Simulation summary

DFT (r2SCAN) run on BaGeIrO6 (space group P312, trigonal) finished: √⟨u_c²⟩ of Ba at 298 K = 0.077 Å, square root of the mean-square displacement (MSD) of Ba along an axis normal to c at 298 K = 0.103 Å, √⟨u_c²⟩ of Ge at 298 K = 0.083 Å, square root of the mean-square displacement (MSD) of Ge along an axis normal to c at 298 K = 0.066 Å, √⟨u_c²⟩ of Ir at 298 K = 0.079 Å, square root of the mean-square displacement (MSD) of Ir along an axis normal to c at 298 K = 0.061 Å
G0W0@r2SCAN run on geikielite (MgTiO3) (space group R-3), on the r2SCAN structure finished: calculated E_g = 5.73 eV [experiment: band gap 3.7 eV (geikielite)]
DFT (r2SCAN) run on Ti6O11(OH)2 (space group C2/m) finished: 1D u_rms(Ti) at 0 K = 0.039 Å, 1D u_rms(O) at 0 K = 0.058 Å, 1D u_rms(H) at 0 K = 0.145 Å
r2SCAN with HSE06 band edges run on La6WO12 (space group R-3), interstitial W (remark: further charges may be stable) finished: (3+/2+) defect level above the top of the valence band = 3.31 eV, (3+/2+) defect level below the bottom of the conduction band = 1.26 eV, (2+/+) defect level above the top of the valence band = 3.42 eV, (2+/+) defect level below the bottom of the conduction band = 1.15 eV, (+/0) defect level above the top of the valence band = 4.04 eV, (+/0) defect level below the bottom of the conduction band = 0.53 eV
r2SCAN+U run on AlIrNiO6 (space group P-31c, trigonal) finished: main component V_zz of the EFG tensor at Ni = 0.18 ×10²¹ V/m², absolute value of the nuclear quadrupole coupling constant of nickel = 0.717 MHz, highest NQR transition frequency for Ni = 0.359 MHz, main component V_zz of the EFG tensor at Al = 0.19 ×10²¹ V/m²
r2SCAN+rVV10 run on C17H11Cl2CuHgN5 (space group P-1, triclinic) finished: main component V_zz of the EFG tensor at Hg = -87.9 ×10²¹ V/m², mercury electric field gradient (EFG) asymmetry parameter = 0.09
DFT (r2SCAN) run on MoNiPt2 (space group Pmmn, orthorhombic) finished: molybdenum electric field gradient (EFG) asymmetry parameter = 0.68
GW (G0W0@r2SCAN) run on SrLaCuSeS2 (space group Cmcm) finished: calculated E_g = 2.60 eV
HSE06 with spin–orbit coupling run on GaN/In0.25Al0.75N heterojunction, coherently strained to (0001)-oriented GaN (remark: the electron barrier from the first layer into the second missed its lab check) finished: conduction band offset of In0.25Al0.75N with respect to GaN = 0.030 eV
DFT (r2SCAN) run on Ag8AuMg2 (space group C2/m, monoclinic) finished: magnesium electric field gradient (EFG) asymmetry parameter = 0.06, main component V_zz of the EFG tensor at Au = 3.53 ×10²¹ V/m², gold electric field gradient (EFG) asymmetry parameter = 0.10
DFT (r2SCAN) run on Ta/Ga2AsP(001) Schottky contact finished: interface energy = 0.29 J m-2
r2SCAN+rVV10 run on cubic Fe(110)/TaN(10-10) [P-62m] junction finished: ideal work of separation = 3.94 J m-2, minimum atom–atom distance between film and substrate = 2.03 Å, contact potential difference = 0.45 eV
r2SCAN+rVV10 run on AuSO4 (space group Pbca) finished: main component V_zz of the EFG tensor at Au = 6.30 ×10²¹ V/m², gold electric field gradient (EFG) asymmetry parameter = 0.42, absolute value of the nuclear quadrupole coupling constant of gold = 83.3 MHz, highest NQR transition frequency for Au = 42.9 MHz
r2SCAN with spin–orbit coupling run on CoPt5Rh4 (space group Pmmm, orthorhombic) finished: orbital magnetic moment of cobalt with spins along c = 0.072 μB
DFT (r2SCAN) run on In2(HPO3)3 (space group P63/m), at 300 K finished: median v_g of heat-carrying phonons along the κ_max direction = 2.1 km s⁻¹, τ_median of heat carriers along the axis of largest κ = 12 ps
r2SCAN with HSE06 band edges run on AsBaFMg (space group P4/nmm, tetragonal), Al incorporated on the Mg sublattice, in the growth that favours it most (remark: further charges may be stable) finished: formation energy with the Fermi level at midgap = -0.36 eV